First-principles data

fluorinated bixbyite-type Y2O3(111) with 3.1 F atoms/nm² in bridge sites, surface Y atom (bonded to 5 O, and to F of the adsorbate; 1.5 Å below the adsorbate-free surface's top heavy atom) beside reacted hexafluoroacetylacetone (enol) (split into C5HF6O2 (on Y) and H (on O)), 0.52 nm⁻² coverage by r2SCAN ΔSCF on r2SCAN+rVV10 geometries (remark: its lab check passed, but had no case like this; its calibration, in a metal, may not carry over; other products may be lower; less sure for a transition metal in a compound) → E_B(Y 3d5/2) (adsorbate-free surface E_vac = 0, calibrated to one experimental line) 161.34 eV